O vacancy in amorphous In–Ga–Zn–O with a cation ratio In:Ga:Zn of 1:1:2, mean over 4 sites with 2 In + 2 Zn around the O site / HSE06 (remark: a learned potential made the glass; not checked against measurements; the RPA puts such levels lower in energy; some of its traps are shallow in r2SCAN, and may ionise in a larger cell) / transition level below conduction band (+2/0): 0.16 eV
Hf<sub>0.5</sub>Zr<sub>0.5</sub>O<sub>2</sub>:Ga (6.25 cat%) in the monoclinic P21/c phase with compensating V_O on 1.56% of sites, stress-free, one quasi-random Hf15Zr15Ga2O63 cell / r2SCAN (remark: not checked against measurements) / energy relative to the polar Pca21 phase: -50.3 meV per formula unit